Calculated properties

Pb4S3Te in Cmmm, As substituting for S (site 2 of 2), 1 in 12; AM05 (remark: doubtful); total spin magnetic moment of the cell: 0.123 μB; largest atomic spin magnetic moment: 0.036 μB
tetragonal MgYPd2 in P4/mmm, tetragonal; OFR2; density of states N(E) averaged over approximately EF ± 0.4 eV: 0.415 states/eV per atom
KBiSSe in R3m; r2SCAN meta-GGA; electron effective mass m*: 0.23 m₀
rhombohedral Ca3IrO6 in R-3, rhombohedral; r2SCAN meta-GGA; formation energy per atom: -2.30 eV per atom
BeHgS2 in R3m, (11-20) surface, 5.6 Å film; MS-PBEl (remark: doubtful: it includes the strain energy of another functional's geometry); surface energy: 0.07 J/m²
monoclinic CsAlTe2 in C2/c, monoclinic, substitutional phosphorus on the tellurium site, sublattice concentration 1/24; r2SCAN meta-GGA; total spin magnetic moment of the cell: 1 μB; largest atomic spin magnetic moment: 0.416 μB
La3NPSb in P21/m, (110) surface, 11.5 Å film; r2SCAN meta-GGA; ionization potential: 3.57 eV
hexagonal Hf4SnC2Bi in P-6m2, hexagonal; r2SCAN+rVV10 (remark: doubtful); density of states N(E) averaged over approximately EF ± 0.4 eV: 0.368 states/eV per atom
tetragonal BaAu3Si in I4mm, tetragonal, substitutional zinc on the gold site (9-fold site), sublattice concentration 1/15; HISS; density of states N(E) averaged over approximately EF ± 0.4 eV: 0.306 states/eV per atom
BaYSe2F in P4/mmm, In substituting for Y, 1 in 8; DD-RSH-CAM; computed maximum gap around the Fermi energy: 2.893 eV; computed HOMO-LUMO gap: 2.893 eV
tetragonal Cu2GaAlSe4 in I-42m, tetragonal, substitutional tin on the aluminum site, sublattice concentration 1/5; r2SCAN meta-GGA; total spin magnetic moment of the cell: 0.926 μB; largest atomic spin magnetic moment: 0.126 μB
tetragonal Pt4Ag5 in I4/mmm, tetragonal; GGA-PBEsol (remark: without LO-TO splitting); highest phonon wavenumber at q = 0 (without LO–TO splitting): 177 cm^-1